Calculated properties

At the DFT-PBEsol level, LaYO$_{3}$ [P3m1] (under uniaxial strain of +1% in the [0001] direction) shows a m$_{e}$* of 1.89 mₑ.
According to DFT-PBE, Zn4ZrP2As2 [P4/mmm] has a calculated band gap E$_{g}$ of 0.00 eV.